First-principles data

According to rVV10, LaMnAs (P4/nmm) has a density of 6.976 g/cm³, a mean distance to the nearest neighbour of 2.683 Å, a lattice constant a of 4.044 Å, a lattice constant c of 7.823 Å and a mean distance from the La site to its 12 nearest neighbours of 3.411 Å.